Simulation summary

crystal & symmetry & case & functional & remark & result \\
\hline
Au5Zn4Ge & P4/mmm & at 4 GPa & PBEsol & - & electronic DOS in a window of about ±0.2 eV centered on the Fermi energy 0.227 states/eV per atom \\
monoclinic Ir3Ag2Co2 & #8 & -0.8% biaxial strain in the (001) plane & r2SCAN & - & electronic DOS in a window of about ±0.2 eV centered on the Fermi energy 0.741 states/eV per atom; electron spin polarization in an energy window around E_F -37.05 %; max. atomic spin moment m_s 2.113 μ_B \\
tetragonal TiNb8 & #139 & -1.2% biaxial strain in the (100) plane & r2SCAN & - & electronic DOS in a window of about ±0.2 eV centered on the Fermi energy 1.466 states/eV per atom; energy relative to the unstrained structure 3.876 meV per atom; average of the two in-plane principal stresses (tension taken as positive) -2.949 GPa \\
hexagonal Sc2S & #186 & - & SCAN & - & electronic DOS in a window of about ±0.2 eV centered on the Fermi energy 0.909 states/eV per atom \\
Sr2HfMoO6 & Fm-3m & on the lattice of Ba2HfMoO6 & PBEsol & doubtful: the cells may be in different spin or electronic states, so their differences needn't come from the stated change & electronic DOS in a window of about ±0.2 eV centered on the Fermi energy 0.418 states/eV per atom \\
tetragonal TiHfSi & #129 & - & HSE06 & - & electronic DOS in a window of about ±0.2 eV centered on the Fermi energy 0.566 states/eV per atom \\
Zr4MoC4 & I4/m & - & PBEsol & - & electronic DOS in a window of about ±0.2 eV centered on the Fermi energy 0.431 states/eV per atom; Voigt–Reuss–Hill shear modulus 144.2 GPa; Young's modulus (Voigt–Reuss–Hill average) 352.5 GPa; elastic tensor component C11 442.2 GPa; elastic tensor component C12 105.5 GPa; elastic tensor component C13 93.85 GPa \\
tetragonal AgPt4Sr2Sb3 & #115 & -1.5% uniaxial strain along [001] & r2SCAN & doubtful & electronic DOS in a window of about ±0.2 eV centered on the Fermi energy 0.350 states/eV per atom \\